First-principles data

[the Bethe-Salpeter equation for an X-ray absorption spectrum (on r2SCAN's bands)] Y2O2(O2) (C2/m): cross-section at the first peak of the O K edge by the Bethe-Salpeter equation = 1.75 Mb